First-principles data

Crystal, Symmetry, Method, Remark, Result
wurtzite-stannite ZnAg2SiS4, -, r²SCAN, -, Ag root mean square displacement (1D RMSD) at 0 K 0.054 Å; Zn root mean square displacement (1D RMSD) at 0 K 0.050 Å; Si root mean square displacement (1D RMSD) at 0 K 0.048 Å; S root mean square displacement (1D RMSD) at 0 K 0.052 Å
LiAlSi2O6·H2O, "P1, no. 1", r²SCAN, signs depend on the cell's orientation, Pockels tensor component r12 -0.07 pm/V; Pockels tensor component r32 -0.06 pm/V; Pockels tensor component r43 -0.05 pm/V; Pockels tensor component r51 0.03 pm/V; Pockels tensor component r22 0.02 pm/V; Pockels tensor component r13 0.00 pm/V